Computed values

[DFT-r2SCAN] Al5BIn2N8 in Cm: average volume per atom = 11 Å³/atom
[WC] cubic antiperovskite Ba3OSn: calculated band gap E_g = 0.0 eV
[DFT-PBEsol] calcium silver titanium nitride (Ca4AgTiN2) in Amm2: average volume per atom = 21 Å³/atom
[DFT-r2SCAN] intermetallic Ti4MoCo3 in P4/mmm: N(E) within ~0.2 eV of E_F = 0.902 states/eV per atom
[MACE-MPA-0 (machine-learned potential)] Ti2W5 in C2/m: lowest zone-centre optic mode frequency (negative when imaginary) = 110.8 cm⁻¹
[mBEEF] intermetallic WRu3 in Imm2: N(E) within ~0.2 eV of E_F = 0.765 states/eV per atom, Fermi velocity averaged over the Fermi surface = 5.052 10⁵ m/s
[DFT-r2SCAN] AsGaIn3P3 in Pm: calculated minimum vertical band gap = 0.651 eV
[DFT-HSE06] gadolinium bismuth oxide (Gd2BiO2) in I4/mmm, shear strain of +3% between the [100] and [001] directions: N(E) within ~0.2 eV of E_F = 0.104 states/eV per atom, spin polarization near the Fermi level = -1.59 %, largest local magnetic moment (spin contribution) = 6.925 μB
[rev-vdW-DF2] CuSbF6 in P-31c: N(E) within ~0.4 eV of E_F = 0.548 states/eV per atom, ΔE (vs. P3m1 phase) = -46.94 meV atom⁻¹
[DFT-PBEsol] ordered Cd0.5Zn0.5Te in P4/mmm: C13 = 37.35 GPa, C33 = 103.4 GPa, C44 = 17.61 GPa, Voigt-Reuss-Hill Poisson ratio ν_VRH = 0.329, longitudinal wave velocity of the polycrystalline aggregate = 3.548 km/s, transverse wave speed c_T in a polycrystalline solid = 1.791 km/s
[DFT-PBEsol] ordered Cd0.8Zn0.2Se in I-4, -3.6% equibiaxial strain in (001): directionally averaged hole effective mass (harmonic mean) = 0.137 m0, strain-induced change in total energy = 12.03 meV atom⁻¹, mean in-plane stress (negative in compression) = -1.931 GPa
[DFT-PBEsol] intermetallic Ni2AgCuIn2 in P-6m2: calculated band gap E_g = 0.0 eV
[WC+SOC] aluminum gold boride (AlAuB4) in P6/mmm, at p = 6 GPa: N(E) within ~0.2 eV of E_F = 0.136 states/eV per atom
[r2SCAN+rVV10] HgSeSnTe in P6_3mc: unit cell dimension a = 4.267 Å, unit cell dimension c = 16.81 Å, density = 6.589 g/cc, mean nearest-neighbour (NN) spacing = 2.757 Å, distance from mercury to the closest atom in its first coordination shell = 2.618 Å, maximum first-shell Hg–neighbour separation r_max = 2.865 Å
[HSE06+BSE] beta-SSn, uniaxial [010] strain of +0.8%: median energy of optical excitations = 2.774 eV
[DFT-HSE06] ordered Al0.5Ga0.5N in R-3m: average volume per atom = 9 Å³/atom